{"compound": "Sc2In2YN5", "space_group": "R-3m", "method": "r2SCAN", "average electron effective mass [m_e]": 0.40}
{"compound": "NaAgYInI6", "space_group": "R3", "method": "r²SCAN+rVV10+SOC", "average electron effective mass [m_e]": 1.07}
{"compound": "monoclinic Sn3S2Se4", "space_group": "Cm", "method": "r²SCAN+D3(BJ)", "remark": "doubtful", "average electron effective mass [m_e]": 0.36}
{"compound": "rocksalt sodium bromide", "space_group": "Fm-3m", "method": "PBEsol", "average electron effective mass [m_e]": 0.31}
{"compound": "CsRb2As", "space_group": "Fm-3m", "method": "SCAN", "average electron effective mass [m_e]": 0.17}
{"compound": "monoclinic Rb2BaThTe4", "space_group": "P2/m", "method": "TASK", "average electron effective mass [m_e]": 1.37}
{"compound": "orthorhombic MgP2", "space_group": "Pna2_1", "method": "LDA", "average electron effective mass [m_e]": 0.48}
{"compound": "Mg2Cd2ZnSe5", "space_group": "Imm2", "method": "vdW-DF3-opt2", "average electron effective mass [m_e]": 0.12}
{"compound": "tetragonal AgZn2AlO4", "space_group": "I-42m", "method": "LDA", "remark": "doubtful: the gap is so narrow that the bands may be inverted", "average electron effective mass [m_e]": 0.22}
{"compound": "tetragonal K2CrH5", "space_group": "P4/mmm", "method": "PBEsol", "remark": "not the ground state; doubtful", "average electron effective mass [m_e]": 0.69}
{"compound": "rhombohedral ScMg3AlO6", "space_group": "R3m", "method": "GAM", "average electron effective mass [m_e]": 0.45}
{"compound": "Ra2YAsO6", "space_group": "Fm-3m", "method": "LDA", "remark": "doubtful", "average electron effective mass [m_e]": 0.41}
{"compound": "CsHI2", "space_group": "C2/c", "method": "TASK", "average electron effective mass [m_e]": 1.24}
{"compound": "CsClF6", "space_group": "R-3", "method": "r²SCAN+D3(BJ)-ATM", "remark": "doubtful", "average electron effective mass [m_e]": 3.14}
{"compound": "tetragonal Ti2Pt2GeSi", "space_group": "P-4m2", "method": "mTASK", "remark": "doubtful", "average electron effective mass [m_e]": 0.59}
{"compound": "B4Se4Cl3F", "space_group": "Amm2", "method": "r²SCAN+D4", "average electron effective mass [m_e]": 0.67}
{"compound": "monoclinic RhAlCl6", "space_group": "C2", "method": "mBEEF", "remark": "doubtful", "average electron effective mass [m_e]": 4.47}
{"compound": "tetragonal AcAgOSe", "space_group": "P4/nmm", "method": "LDA", "average electron effective mass [m_e]": 0.17}
{"compound": "trigonal Be2HgZnTe4", "space_group": "P3m1", "method": "r²SCAN+D3(BJ)", "remark": "doubtful", "average electron effective mass [m_e]": 0.46}
{"compound": "rhombohedral AgNaSn2Br6", "space_group": "R3", "method": "r2SCAN", "average electron effective mass [m_e]": 0.80}
{"compound": "monoclinic Cd5ZnSe3STe2", "space_group": "Cm", "method": "r2SCAN", "average electron effective mass [m_e]": 0.11}
{"compound": "tetragonal Ba2Ag2SeTeCl2", "space_group": "P4mm", "method": "PBEsol", "average electron effective mass [m_e]": 0.29}
{"compound": "orthorhombic Ca2ThTe2S2", "space_group": "Cmmm", "method": "r²SCAN+D3(BJ)-ATM", "average electron effective mass [m_e]": 0.35}
{"compound": "cubic TaIrGe", "space_group": "F-43m", "method": "LDA", "average electron effective mass [m_e]": 0.26}
{"compound": "trigonal Sr2CaO3", "space_group": "P-3m1", "method": "WC", "average electron effective mass [m_e]": 0.53}
{"compound": "Ca6SSe5", "space_group": "C2/m", "method": "r²SCAN+D4", "remark": "doubtful", "average electron effective mass [m_e]": 0.40}
{"compound": "triclinic RbVOBrCl3", "space_group": "P1", "method": "r2SCAN", "remark": "doubtful", "average electron effective mass [m_e]": 3.13}
{"compound": "monoclinic CsBeBr3", "space_group": "C2/m", "method": "PBEsol", "average electron effective mass [m_e]": 0.33}
{"compound": "tetragonal CuYTe2", "space_group": "I-42d", "method": "PBEsol", "average electron effective mass [m_e]": 1.01}
{"compound": "rhombohedral CIn4Cl6O", "space_group": "R3m", "method": "r²SCAN+D3(BJ)", "average electron effective mass [m_e]": 1.39}
{"compound": "KLiTlSb", "space_group": "R3m", "method": "r²SCAN-L", "average electron effective mass [m_e]": 0.30}
{"compound": "PbHgSeTe", "space_group": "P3m1", "method": "HSE06", "remark": "doubtful: the gap is so narrow that the bands may be inverted", "average electron effective mass [m_e]": 0.20}